DFT results

When Cl-substituted ZnSe (F-43m, 3.12% Cl occupancy on the Se site, 6.9×10²⁰ cm⁻³) (without spin-orbit coupling, periodic arrangement of neutral dopant atoms, undoped bulk r2SCAN cell dimensions) is calculated with r2SCAN meta-GGA (remark: not checked against measurements), the no. of mobile electrons per dopant atom is 1.
When ZnTe:Al (F-43m, [Al] = 1.1×10²¹ cm⁻³, 6.25% of the Zn sublattice) (periodically arranged neutral impurities, cell dimensions from r2SCAN+rVV10 for the undoped crystal, no spin-orbit interaction) is calculated with r2SCAN meta-GGA (remark: not checked against measurements), the no. of mobile electrons per dopant atom is 1.
We ran LAK on r2SCAN geometries on Si-substituted InSb (F-43m, 3.12% Si occupancy on the In site, 4.5×10²⁰ cm⁻³) (periodically arranged neutral impurities, cell dimensions from r2SCAN+rVV10 for the undoped crystal, no spin-orbit interaction) (remark: not checked against measurements) and found that its no. of mobile electrons per dopant atom is 1.
We ran LAK on r2SCAN geometries on Si3Ge (P-4m2) with Sb on 1.56% of the Ge sites (1.9×10²⁰ cm⁻³) (ordered alloy, periodic array of neutral dopants, at the undoped r2SCAN lattice, no spin-orbit coupling) (remark: not checked against measurements) and found that its no. of mobile electrons per dopant atom is 1.
We ran TASK on r2SCAN geometries on AlP:Se (F-43m, [Se] = 1.5×10²¹ cm⁻³, 6.25% of the P sublattice) (without spin-orbit coupling, periodic arrangement of neutral dopant atoms, undoped bulk r2SCAN cell dimensions) (remark: not checked against measurements) and found that its no. of mobile electrons per dopant atom is 1.
When S-substituted AlP (F-43m, 3.12% S occupancy on the P site, 7.6×10²⁰ cm⁻³) (without spin-orbit coupling, periodic arrangement of neutral dopant atoms, undoped bulk r2SCAN cell dimensions) is calculated with TASK on r2SCAN geometries (remark: not checked against measurements), the no. of mobile electrons per dopant atom is 1.
When Sn-substituted GaSb (F-43m, 3.12% Sn occupancy on the Ga site, 5.5×10²⁰ cm⁻³) (periodically arranged neutral impurities, cell dimensions from r2SCAN+rVV10 for the undoped crystal, no spin-orbit interaction) is calculated with r2SCAN meta-GGA (remark: not checked against measurements), the no. of mobile electrons per dopant atom is 1.
When 2H-WS₂ (P63/mmc) with 6.25% of the S atoms replaced by Cl (2.3×10²¹ cm⁻³) (bulk, neutral dopants in a periodic supercell, pristine r2SCAN+rVV10 lattice constants, 3m site symmetry, SOC neglected) is calculated with HSE06 on r2SCAN+rVV10 geometries (remark: not checked against measurements; another form is close in energy, and other methods may prefer it; one dopant per cell can't show mixed charge states), the no. of mobile electrons per dopant atom is 1.